DFT results

Within r²SCAN+rVV10, the reaction B-O + HCl → B-Cl + H-O of one molecule with one B-O bond in Si₂₈B₆P₄O₇₅ glass (a borophosphosilicate with Si, B and P in the atomic proportions 14:3:2) (prior to reaction, with the molecule alongside one representative 1.38 Å bond between the attacked B, bound to 3 O, and the leaving O, bridging 1 B and 1 P at 142°) (remark: the glass is a bond-switching model) is found to have a Bader charge of the attacked B of 2.43 e, a Bader charge of the leaving O of -1.59 e, a Bader charge of the molecule's Cl of -0.35 e and a Bader charge of the transferred H of 0.34 e.
The reaction B-N + NH3 → B-NH2 + H-N of one molecule with one B-N bond in a-SiBCN (8 at.% H, Si₂₈B₂₄N₅₄C₈H₁₀ supercell) (at one 1.58 Å bond picked as typical, with the attacked B bonded to 3 N, and the leaving N to 3 B and 1 Si at angles of 103°, 106° and 136° to the bond, at the transition state) was studied in r²SCAN+rVV10 (remark: the glass is a bond-switching model), where its Bader charge of the attacked B equals 2.29 e, its Bader charge of the leaving N equals -2.20 e, its Bader charge of the molecule's N equals -1.65 e and its Bader charge of the transferred H equals 0.52 e.
The reaction B-O + H2O → B-OH + H-O of one molecule with one B-O bond in BSG (Si₃₀B₈O₇₂, B:Si = 4:15) (prior to reaction, with the molecule alongside one representative 1.37 Å bond between the attacked B, bound to 3 O, and the leaving O, bridging 1 B and 1 Si at 130°) was studied in r²SCAN+rVV10 (remark: the glass is a bond-switching model; other bonds change too), where its Bader charge of the attacked B equals 2.43 e, its Bader charge of the leaving O equals -1.62 e, its Bader charge of the molecule's O equals -1.30 e and its Bader charge of the transferred H equals 0.64 e.